Calculated properties

crystal & symmetry & system & theory & result \\
\hline
H$_4$Hg$_2$N$_2$BrCl & Pmm2, no. 25 & biaxial ε$_∥$ = +1.2%, (001) plane & r2SCAN meta-GGA & theoretical smallest direct gap 2.749 eV \\
Mg$_2$TiS$_4$ & P-3m1, no. 164 & - & HSE06 hybrid DFT & theoretical smallest direct gap 2.466 eV; hole mass (harmonic mean over directions) 0.910 m_e \\